At the PBEsol level, Hf₃Ta₂WN₆ (space group P3m1, trigonal) (ε = +3% along [112̄0], all other strain components zero) shows a R at 589 nm of 40.70 %, a n(589 nm) of 2.879, an Im(ñ) at 589 nm of 2.091, a n(193 nm) of 2.631 and an Im(ñ) at 193 nm of 1.737.
According to r2SCAN, Ni₃AlGe₂ (space group P4/mmm, tetragonal) (pressure: 2.5 GPa) has a R at 589 nm of 47.80 %, a n(589 nm) of 2.097, an Im(ñ) at 589 nm of 2.545, a n(193 nm) of 1.677 and an Im(ñ) at 193 nm of 2.735.